At the r2SCAN ΔSCF on HSE06 geometries level, a Si atom (bonded to 1 O at 1.61 Å, 1 F at 1.62 Å and 2 Si at 2.30 to 2.31 Å; bonded to the added F; 2.6 Å into the Si from the interface) at a regular Si-Si bond with added 2 F (charge 0; 0.6 Å into the Si from the interface) in a stack of atomistic model 3 of SiO$_2$ on the (001) surface of silicon (remark: atoms' shifts narrowly missed their lab check; one small model of the interface; atoms move off their sites; the frozen core made Si's shifts 12% too large in test molecules) shows a Si 2p core-level shift relative to the mean binding energy inside defect-free Si of 1.79 eV.

According to r2SCAN with semicore states, an O atom (bonded to 2 In and 1 Zn at 1.92 to 2.09 Å) in amorphous phase of InGaZnO$_4$ (270 K/ps quench) (pristine structure from quench run 5) (remark: such values missed their lab check; a learned potential made the glass) has a ¹⁷O C_Q of 5.30 MHz.

According to r2SCAN ΔSCF on r2SCAN+rVV10 geometries, a C atom (in C16H36MgN4; bonded to 3 H and C; C-C 1.50 Å; one of 2 alike) of reacted bis(N,N'-diisopropylacetamidinato)magnesium (turned into C16H36MgN4 (with H2 from the slab, on O)) on α-cristobalite SiO2(101) with 4.9 single silanols per nm² (coverage 0.61 per nm²) (remark: its lab check passed, but had no case like this; other products may be lower) has a C 1s core ionization energy (relative to the vacuum level of the surface with no adsorbate, calibrated using one experimental peak) of 291.56 eV.

At the r2SCAN ΔSCF on r2SCAN+rVV10 geometries level, a C atom (bonded to 2 N, and to Ru of the surface) of intact adsorbed 1,3-dimethylimidazol-2-ylidene on 1 ML H(fcc)/Ru(0001) (coverage = 0.99/nm2) (remark: its lab check passed, but had no case like this; at best metastable, as a reacted form is lower) shows a C 1s core-level binding energy relative to E$_F$ (calibrated against one experimental peak) of 286.01 eV.

According to r²SCAN, a nearest-neighbor O$_{\mathrm{i}}$–O$_{\mathrm{i}}$ pair in monoclinic hafnium oxide in P2$_1$/c, monoclinic (q = +2) has a QTAIM charge of a single Hf atom 3.9 Å away from the defect centre of 2.67 e, a QTAIM charge of a single O atom 4.0 Å away from the defect centre of -1.27 e and a QTAIM charge of a single O atom 4.2 Å away from the defect centre of -1.26 e.

According to r2SCAN+rVV10, a full inhibitor layer of butanethiol (bound by BuSH + NH2* → C4H9S* + NH3) on amorphous Si$_3$N$_4$ surface with 4.3 NH$_2$ nm⁻² and 4.3 NH nm⁻² (2.6 molecules per nm² in a 1.16 nm² surface cell) (remark: one patch of a glass that a learned potential made; the slab has a lower form; this layer may not form) has a ⟨d(S–Si)⟩ for bonds to the surface of 2.16 Å, an average total Bader charge of the largest chemisorbed fragment of a molecule of -0.72 e and a Δμ$_z$ of the cell relative to the uninhibited surface, with z along the outward normal and positive meaning positive end outward of -0.31 e Å.

According to LDA on r2SCAN+rVV10 geometries, a freestanding (100)-oriented tetragonal ZrO$_2$ (P42/nmc) thin film with a thickness of 6 cation layers (hkl relative to a 3.6 Å × 3.6 Å × 5.2 Å cell, unpassivated) (remark: not checked against measurements; the film left that phase as it relaxed, and what it became depends on the search) has a surface excess energy per unit area relative to the parent crystal, averaged over both sides of 1.406 J/m2, an energy above the bulk monoclinic (P21/c) polymorph of 601.9 meV per cation and an absolute value of the vacuum-level discontinuity across the film of 0.00 eV.

According to rev-vdW-DF2 on r2SCAN+rVV10 geometries, one triplet O2 molecule in HfSiO$_4$ in non-crystalline form (most favorable site in one cell, center to nearest glass atom 2.68 Å before insertion, shortest contact after insertion 2.68 Å for O–O) (remark: not checked against measurements; a learned potential made the glass; the search can miss sites where the gas takes an electron or reacts) has an incorporation energy E$_{inc}$ (free-gas reference, negative means bound) of -0.03 eV.

At the r2SCAN on r2SCAN+rVV10 geometries level, adsorbed atomic H on clean C54-TiSi$_2$(001) (coverage = 0.64/nm2) (remark: the thin slab distorts; the surface is metastable, as it has a lower form) shows a work function after adsorption of 3.79 eV.

At the optB88-vdW//r2SCAN+rVV10 level, the reaction HfCp2Cl2 → C10H9Cl2Hf* + H* (by C-H scission; HfCp2Cl2 = dichlorobis(cyclopentadienyl)hafnium) on bare (110) face of molybdenum (1.12 nm² supercell) (remark: r2SCAN+rVV10 missed its lab check on barriers; from a constrained structure, not a true saddle) shows an E$_{TS}$ − E(separated reactants) of -2.05 eV.

At the r2SCAN+rVV10 level, polar orthorhombic (Pca21) Hf0.5Zr0.5O2 ((011) film at +2% biaxial strain, one quasi-random Hf16Zr16O64 cell, single domain, axis 1 the long one and 3 along the polarization as counted from fluorite) (remark: not checked against measurements) shows a stress-form piezoelectric constant (e33) of -1.75 C/m2, a stress-form piezoelectric constant (e31) of -2.86 C/m2, a stress-form piezoelectric constant (e32) of -2.06 C/m2, a stress-form piezoelectric constant (e15) of -0.53 C/m2 and a stress-form piezoelectric constant (e24) of 0.60 C/m2.

According to HSE06 on r2SCAN geometries, a Zn atom (bonded to 3 O; to 4 O without the defect; 2.37 Å from the defect) at an O vacancy holding two H (charge 0; as two H on metals; the missing O was bonded to 2 In and 2 Zn; nearest metals Zn at 1.9 Å, In at 2.2 Å, Zn at 2.5 Å, In at 2.5 Å and Zn at 3.0 Å) in a-In–Ga–Zn–O with cation ratio In:Ga:Zn = 3:1:1 (remark: such values missed their lab check; a learned potential made the glass) has a C_Q (e²qQ/h) of ⁶⁷Zn of 51.5 MHz.

At the r2SCAN+rVV10 level, the reaction CH3* → CH2* + H* (decomposition of an adsorbed fragment; the group's H moves to a surface Si atom that is two bonds from its site, and its C atom bonds to a surface Si atom that is bonded to its site) at the two atoms of one dimer (Si-CH3 and Si-H) on Si(001) 2×1 surface without co-adsorbates (2.36 nm² surface cell) (remark: not checked against measurements; a bare dimer is flat rather than buckled in some state; a state with two lone dangling bonds may have a lower, spin-polarized form) shows a reaction energy of 0.33 eV.

At the r2SCAN-D4//ωB97X-D3(BJ) level, dissociative electron capture by gaseous GeH$_2$Cl$_2$ to give GeH$_2$Cl + Cl⁻ (remark: not checked against measurements) shows a thermodynamic threshold energy at 0 K of 0.45 eV.

At the r²SCAN level, gallium oxide in C2/m, monoclinic (monoclinic β-gallia structure with a > c > b and β = 104°, sheared along [00$\bar{1}$] on (100), all other stresses zero) shows a small-strain shear modulus of 85 GPa.

According to r2SCAN with half a core hole, an O atom (neighbours In at 2.04 Å (which has 6 O), In at 2.06 Å (5 O), In at 2.07 Å (3 O); 3.63 Å from the defect) at an O vacancy (charge 0; the missing O was bonded to 4 In; nearest metals In at 1.8 Å, In at 2.2 Å, In at 2.3 Å, In at 2.4 Å and Ga at 3.6 Å) in amorphous In-Ga oxide (In:Ga = 3:1) (1 eV broadening, energy scale calibrated to ZnO's measured peak) (remark: not checked against measurements; a learned potential made the glass) has an O K-edge absorption cross section at the 1st of 4 peaks of 0.81 Mb, a cross section at the 2nd of 4 maxima in the O K-edge NEXAFS of 0.96 Mb, an O K-edge absorption cross section at the 3rd of 4 peaks of 0.77 Mb and an absolute height of the 4th of 4 oxygen K-edge XAS peaks of 0.52 Mb.

At the HSE level, N-decorated O vacancy near the interface of amorphous Al$_2$O$_3$ on amorphous In$_3$GaZn$_2$O$_8$ (depth in a-In$_3$GaZn$_2$O$_8$ = 2.6 Å, relative to interface 1) (remark: one site in one model) shows a M$_{tot}$ (spin) for charge state +3 of 2 Bohr magnetons, a d(N–O), shortest bond of the N atom, q = +3 of 1.228 Å, an atomic charge of N in the intrinsic atomic orbital basis, charge state +3 of -0.13 e and a Hirshfeld spin moment of the N atom carrying the most spin, charge state +3 of 1.00 Bohr magnetons.

At the r2SCAN-D4//ωB97X-D3(BJ) level, the gas-phase dissociation PO(OMe)2 → PO(OMe) + OCH3 (remark: not checked against measurements) shows a ΔE$_{diss}$(0 K) of 1.95 eV.

According to rev-vdW-DF2, BHCl adsorbed on the Rh(111) surface has a shortest adsorbate-to-substrate B–Rh bond distance of 2.11 Å, a shortest adsorbate-to-substrate Cl–Rh bond distance of 2.41 Å, a B–H bond length in the adsorbate of 1.21 Å and a B–Cl bond length in the adsorbate of 1.91 Å.

At the CCSD(T)//ωB97X-D3(BJ) level, the VBr$_3$⁻ + Br dissociation channel of electron attachment to an isolated VBr$_4$ molecule (remark: not checked against measurements; a large triples correction) shows a thermodynamic threshold energy at 0 K of -0.43 eV.

At the harmonic transition-state theory on rev-vdW-DF2 level, H loss from adsorbed CH$_2$CHCC to give CHCHCC* and H* on β-Mo$_2$N(001) with Mo/N termination (remark: this method missed its lab check on barriers) shows a common logarithm of the rate constant of the back reaction in s⁻¹ per site, at 300 °C and unit coverages of 8.0.

At the ωB97M-V//PBE0-D3(BJ) level, the gas-phase reaction As(iPr)3 → As(iPr)2 + iPr shows a ΔH$_{diss}$(298 K) of the bond of 240.8 kJ mol⁻¹, a Gibbs free energy of reaction at 298 K and 1 bar of 179 kJ mol⁻¹, a Gibbs free energy of reaction at 500 K and 1 bar of 137 kJ mol⁻¹ and a Gibbs free energy of reaction at 700 K and 1 bar of 95 kJ mol⁻¹.

According to LC-ωPBE-D3(BJ)/SMD//B3LYP-D4, the Si-N cleavage reaction in the SiN_x wet etch by aqueous HF (model cluster SiF$_3$-NH$_2$) (explicit solvation by 3 further H2O, 1 mol dm⁻³ etchant, associative mechanism as an alternative to the lowest route found) (remark: this method missed its lab check; a structure keeps a stray imaginary mode; ωB97M-V's Si-N barriers are far below those from measured etch rates) has a Gibbs free energy barrier at 25 °C (largest rise from the reactants or any preceding minimum) of 76.9 kJ mol⁻¹.

At the ωB97X-D3(BJ) level, gaseous RhH(Me-amd)Cl(CO)2 (Me-amd: N,N'-dimethylacetamidinate) (remark: a species has a lower, rearranged form) shows a dipole moment of 3.54 D.